Computed values

| compound | system | method | remark | log10[k(400 °C)/s⁻¹] | log10[k(600 °C)/s⁻¹] | log10[k(800 °C)/s⁻¹] | log10[k(1000 °C)/s⁻¹] |
|---|---|---|---|---|---|---|---|
| H-covered Si0.5Ge0.5(001)-2×1, strained to the lattice of Si (−2.0%) | reaction H* + H* → H2(g) (recombinative desorption) at the two atoms of one dimer (Si-H and Ge-H), 2.36 nm² cell | transition-state theory on RPBE//r²SCAN+rVV10 | r2SCAN+rVV10 missed its lab check on barriers; a higher saddle may lie on the way; one random arrangement of the alloy; other bonds change too; the surface rearranged as it relaxed | -1.0 | 2.3 | 4.4 | 5.9 |